First-principles data

Crystal  Case  Functional  Remark  Arrhenius activation energy of molecular desorption at 250 °C [eV]  log₁₀ of the Arrhenius prefactor for desorption of the intact molecule, in s⁻¹, at 250 °C  log10 of the rate coefficient for molecular desorption in s⁻¹ at 150 °C  log10 of the rate coefficient for molecular desorption in s⁻¹ at 250 °C  log10 of the rate coefficient for molecular desorption in s⁻¹ at 350 °C
amorphous SiO2 with 4.1 OH per nm²  bis(cyclopentadienyl)ruthenium adsorbed on a full inhibitor layer of bis(dimethylamino)dimethylsilane (bound by SiMe2(NMe2)2 + H* → SiC4H12N* + C2H7N; 2.1 per nm²), 1.45 nm² cell  transition-state theory on r2SCAN+rVV10  not checked against measurements; one patch of a glass that a learned potential made; the slab has a lower form; with estimated vibrations  0.60  16.3  9.1  10.5  11.4